When BaLaZn4 in P6/mmm is calculated with r2SCAN, the calculated energy band gap is 0.00 eV.